Simulation summary

(111) superlattice composed of the perovskites SrTiO$_3$ and LaScO$_3$, 2 and 2 cation planes in turn, stress-free | LDA (remark: not checked against measurements) | formation energy relative to 0.5 perovskite SrTiO$_3$ + 0.5 perovskite LaScO$_3$: 34.6 meV per formula unit